compound	space group	method	average Bader volume of Rb [Å3]	average Bader volume of Na [Å3]	average Bader volume of Cu [Å3]	average Bader volume of O [Å3]	average Bader volume of Se [Å3]
CuNaRb4O2Se	P4/mmm, #123	r2SCAN+rVV10	29.5	11.0	26.2	18.2	52.2